Cd at the (11-21)[1-100] symmetric tilt grain boundary in hcp Ti (one solute atom per 0.74 nm²) was studied in DFT-r2SCAN (remark: not checked against measurements; the host has moments that may be an artifact), where its free surface segregation energy E_seg (bulk Ti substitutional reference, as-cleaved solute site, exothermic negative) equals -1.15 eV.